Calculated properties

Within HSE06+BSE, Na2MgCl4 (#65) is found to have a binding energy E_bind of the lowest momentum-direct exciton of 0.891 eV, a spectral position of the lowest-energy bright exciton of 5.783 eV and a refractive index at 589 nm including excitonic effects of 1.727. In experiments on Na2MgCl4 (Pbam), the refractive index is 1.579 (at 589 nm, least principal value).

BaSrAlTaO6 (F-43m) was studied in HSE06+BSE, where its binding energy E_bind of the lowest momentum-direct exciton equals 0.756 eV and its refractive index at 589 nm including excitonic effects equals 2.177.

SiO2 (#14) (-2.4% biaxial strain in the (001) plane) was studied in HSE06+BSE, where its binding energy E_bind of the lowest momentum-direct exciton equals 1.233 eV and its refractive index at 589 nm including excitonic effects equals 1.563. When unstrained SiO2 (quartz, P3121) is measured, the refractive index is 1.553 (at 589.3 nm, 293 K). When unstrained SiO2 (α-quartz, P3121) is measured, the exciton binding energy is 0.6 eV (single crystal, approximate, absorption edge minus first exciton peak).

HgPbF6 (R-3) was studied in HSE06+BSE, where its binding energy E_bind of the lowest momentum-direct exciton equals 0.818 eV.

AlNbO4 (#216) (at 6 GPa) was studied in HSE06+BSE (remark: doubtful: the reference from which the result counts may be unsound), where its binding energy E_bind of the lowest momentum-direct exciton equals 2.732 eV.

Within HSE06+BSE, HP1-SiS2 (P21/c) (+1.6% uniaxial strain along [010]) is found to have a binding energy E_bind of the lowest momentum-direct exciton of 0.734 eV and a refractive index at 589 nm including excitonic effects of 2.316.

Within G0W0+BSE, Ag2CaCl4 (#12) is found to have a binding energy E_bind of the lowest momentum-direct exciton of 0.908 eV, a spectral position of the lowest-energy bright exciton of 3.628 eV and a refractive index at 589 nm including excitonic effects of 1.901.

RbLiSeO4 (#216) was studied in HSE06+BSE, where its binding energy E_bind of the lowest momentum-direct exciton equals 2.591 eV, its spectral position of the lowest-energy bright exciton equals 4.984 eV and its refractive index at 589 nm including excitonic effects equals 1.593.